Simulation summary

dissociation of adsorbed SiH3SiH2 into adsorbed SiH3 and SiH2 on the Si-terminated CoSi2(111) surface | r2SCAN+rVV10//rev-vdW-DF2 (remark: not checked against measurements; a bond is so stretched that an adsorbate may be little more than its pieces) | ΔrE for separately adsorbed species -0.26 eV
non-crystalline In-Ga oxide of metal composition In:Ga = 3:1, O atom (of a hydroxyl; neighbours In at 2.08 Å (which has 6 O), In at 2.17 Å (6 O), In at 2.18 Å (6 O); H at 1.058 Å; 1.06 Å from the defect) at interstitial H (charge -1; as a hydroxyl; nearest metals Ga at 2.5 Å, Ga at 2.5 Å, In at 2.5 Å, In at 2.6 Å and In at 2.7 Å) | r²SCAN (remark: such values missed their lab check; a learned potential made the glass; metals trap two of the electrons, and in HSE06 such forms are almost never as stable as charge +1; the sign means little, as η is near 1) | ¹⁷O quadrupole coupling C_Q (eQV_zz/h) 1.35 MHz | asymmetry parameter of the nuclear quadrupole interaction 0.64